Computed values

the reaction MoH2Cp2* → MoHCp2* + H* on Mo(110) precovered with 4.6 H per nm², 1.75 nm² cell
functional: RPBE//rev-vdW-DF2
remark: an adsorbate's ring lies on the surface, and has nearly left its metal
activation energy from the adsorbed reactant: 0.15 eV